Calculated properties

Mn6Co5Ge(010) surface (Cmmm), 12.1 Å thick layer; PBEsol; mean nearest-neighbour (NN) spacing: 2.404 Å; geometric slab thickness excluding atomic radii: 10.22 Å; smallest interatomic separation: 2.309 Å
IrSnS4 (P2/m), free-standing 2D crystal, thickness of 2 layers; r2SCAN-L; theoretical smallest valence-to-conduction band gap at the same k-point: 0.721 eV
HfCl2Br2 (P2/c), point defect S_{Br}, 1/12 substitution; rVV10; theoretical largest E_g near the Fermi energy: 2.179 eV; theoretical gap between the highest occupied and lowest unoccupied levels: 0.530 eV
ordered ZrSn0.125Si0.375Ge0.5 (Cm); PET-OMat-S (machine-learned potential); formation enthalpy: -0.78 eV per atom
Fe2P2O7, (010) surface slab, ~12 Å thick; WC; max. atomic spin moment m_s: 3.519 μB
Sr2CuO2Cl (R-3m), point defect S_{O}, 1/8 substitution; N12; theoretical largest E_g near the Fermi energy: 2.506 eV; theoretical gap between the highest occupied and lowest unoccupied levels: 2.506 eV
ZrTaNb2 (P4/mmm); r2SCAN+D3(BJ); electronic DOS in a window of about ±0.4 eV centered on the Fermi energy: 1.401 states/eV per atom
Mn3Si(001) surface (Pmmn), 8.5 Å thick layer; PBEsol (remark: doubtful); γ_surf: 2.58 J m⁻²
La10ZnAgPb6 (P-31m); HISS; electronic DOS in a window of about ±0.4 eV centered on the Fermi energy: 0.759 states/eV per atom; maximum zone-centre vibrational frequency of the computational cell: 127.3 cm-1
Ca3Pt7Al2 (C2/m), neutral point defect Va_{Ca} (16-fold site), supercell of 36 atoms; r2SCAN; maximum host-atom displacement: 3.028 Å
V10Ga6C (P-31m), point defect Ta_{V} (site 1 of 3), 1/20 substitution; PBEsol; electronic DOS in a window of about ±0.4 eV centered on the Fermi energy: 0.748 states/eV per atom
Zr2PdGe2 (P4/mbm), neutral point defect B_{i}, supercell of 30 atoms; HSE06; electronic DOS in a window of about ±0.4 eV centered on the Fermi energy: 0.291 states/eV per atom